First-principles data

At the DFT-r2SCAN level, La3RuGa3Ge2 [P-62m] shows a G of 40.4 GPa, a modulus of elasticity in tension of 103 GPa, a Poisson coefficient of 0.27, a mass density of 7.17 g/cm^3, a K of 71.8 GPa and a universal anisotropy index A^U of 1.1.

According to DFT-r2SCAN, Ta2Fe3Co [R-3m] has a G of 83.9 GPa, a modulus of elasticity in tension of 221 GPa, a Poisson coefficient of 0.32, a mass density of 12.4 g/cm^3, a K of 204 GPa and a universal anisotropy index A^U of 0.43.

According to DFT-r2SCAN, iridium monoboride [P4/nmm] has a G of 156 GPa, a modulus of elasticity in tension of 396 GPa, a Poisson coefficient of 0.27, a mass density of 15.8 g/cm^3, a K of 283 GPa and a universal anisotropy index A^U of 0.24.

According to DFT-r2SCAN, V2Fe5 [I4/mmm] has a G of 82.3 GPa, a modulus of elasticity in tension of 210 GPa, a Poisson coefficient of 0.28, a mass density of 7.47 g/cm^3, a K of 155 GPa and a universal anisotropy index A^U of 0.13.

According to DFT-r2SCAN, SrAg2RuF8 [P2/m] has a G of 17.8 GPa, a modulus of elasticity in tension of 47.5 GPa, a Poisson coefficient of 0.33, a mass density of 5.20 g/cm^3, a K of 42.6 GPa and a universal anisotropy index A^U of 0.94.

According to DFT-r2SCAN, NiHf2N2 [I4/mmm] has a G of 152 GPa, a modulus of elasticity in tension of 382 GPa, a Poisson coefficient of 0.25, a mass density of 12.6 g/cm^3, a K of 258 GPa and a universal anisotropy index A^U of 0.25.

At the DFT-r2SCAN level, Ti8Se3 [C2/m] shows a G of 70.4 GPa, a modulus of elasticity in tension of 178 GPa, a Poisson coefficient of 0.26, a mass density of 5.64 g/cm^3, a K of 124 GPa and a universal anisotropy index A^U of 0.18.

According to DFT-r2SCAN, Y2CoRuSi2 [P-4m2] has a G of 69.2 GPa, a modulus of elasticity in tension of 171 GPa, a Poisson coefficient of 0.24, a mass density of 6.00 g/cm^3, a K of 106 GPa and a universal anisotropy index A^U of 0.59.

According to r²SCAN+rVV10, K3GdBr3Cl3 [R3] has a G of 5.3 GPa, a modulus of elasticity in tension of 14.4 GPa, a Poisson coefficient of 0.35, a mass density of 2.99 g/cm^3, a K of 14.9 GPa and a universal anisotropy index A^U of 0.96.

According to r²SCAN+U, Fe2GaO4 [C2/c] has a G of 75.3 GPa, a modulus of elasticity in tension of 200 GPa, a Poisson coefficient of 0.33, a mass density of 5.48 g/cm^3, a K of 196 GPa and a universal anisotropy index A^U of 0.15.

According to DFT-r2SCAN, Ni2CuB [C2/m] has a G of 72.3 GPa, a modulus of elasticity in tension of 194 GPa, a Poisson coefficient of 0.35, a mass density of 8.38 g/cm^3, a K of 208 GPa and a universal anisotropy index A^U of 1.7.

According to DFT-r2SCAN, LaPdAu11 [C2/m] has a G of 24.6 GPa, a modulus of elasticity in tension of 69.4 GPa, a Poisson coefficient of 0.41, a mass density of 16.1 g/cm^3, a K of 129 GPa and a universal anisotropy index A^U of 0.74.

At the DFT-r2SCAN level, Ti4VMn5 [P4/mmm] shows a G of 55.8 GPa, a modulus of elasticity in tension of 138 GPa, a Poisson coefficient of 0.24, a mass density of 6.27 g/cm^3, a K of 87.6 GPa and a universal anisotropy index A^U of 0.51.

According to r²SCAN+rVV10, C12H32O22Yb2 [P-1] has a G of 10.8 GPa, a modulus of elasticity in tension of 28.3 GPa, a Poisson coefficient of 0.31, a mass density of 2.53 g/cm^3, a K of 23.3 GPa and a universal anisotropy index A^U of 2.1.

According to DFT-r2SCAN, Eu3Ni13B2 [P6/mmm] has a G of 70.0 GPa, a modulus of elasticity in tension of 181 GPa, a Poisson coefficient of 0.29, a mass density of 8.85 g/cm^3, a K of 145 GPa and a universal anisotropy index A^U of 0.05.

At the DFT-r2SCAN level, La2NiP2 [P6_3/mmc] shows a G of 47.8 GPa, a modulus of elasticity in tension of 123 GPa, a Poisson coefficient of 0.29, a mass density of 5.89 g/cm^3, a K of 96.1 GPa and a universal anisotropy index A^U of 0.17.

At the DFT-r2SCAN level, Mg7Al3 [C2/m] shows a G of 29.7 GPa, a modulus of elasticity in tension of 74.4 GPa, a Poisson coefficient of 0.25, a mass density of 2.06 g/cm^3, a K of 50.4 GPa and a universal anisotropy index A^U of 0.08.

According to DFT-r2SCAN, YScGa [P-62m] has a G of 43.3 GPa, a modulus of elasticity in tension of 107 GPa, a Poisson coefficient of 0.24, a mass density of 4.71 g/cm^3, a K of 68.5 GPa and a universal anisotropy index A^U of 0.87.

According to DFT-r2SCAN, Ba3PtAl10O20 [C2/m] has a G of 69.5 GPa, a modulus of elasticity in tension of 177 GPa, a Poisson coefficient of 0.28, a mass density of 4.68 g/cm^3, a K of 131 GPa and a universal anisotropy index A^U of 0.15.

According to DFT-r2SCAN, BaSn(SO4)2 [P-3] has a G of 18.9 GPa, a modulus of elasticity in tension of 45.9 GPa, a Poisson coefficient of 0.21, a mass density of 3.92 g/cm^3, a K of 24.3 GPa and a universal anisotropy index A^U of 1.3.

At the DFT-r2SCAN level, YSc2Pt9 [P4/mmm] shows a G of 87.2 GPa, a modulus of elasticity in tension of 229 GPa, a Poisson coefficient of 0.31, a mass density of 16.5 g/cm^3, a K of 205 GPa and a universal anisotropy index A^U of 0.22.

At the DFT-r2SCAN level, La2NiPtN [P2_1/m] shows a G of 23.8 GPa, a modulus of elasticity in tension of 66.2 GPa, a Poisson coefficient of 0.39, a mass density of 8.99 g/cm^3, a K of 99.4 GPa and a universal anisotropy index A^U of 0.73.

According to DFT-r2SCAN, Ca2PtO4 [Pbam] has a G of 63.3 GPa, a modulus of elasticity in tension of 164 GPa, a Poisson coefficient of 0.29, a mass density of 6.42 g/cm^3, a K of 131 GPa and a universal anisotropy index A^U of 0.48.

According to DFT-r2SCAN, ordered Hf0.5Zr0.5Zn2 [Immm] has a G of 78.1 GPa, a modulus of elasticity in tension of 192 GPa, a Poisson coefficient of 0.23, a mass density of 8.78 g/cm^3, a K of 118 GPa and a universal anisotropy index A^U of 0.24.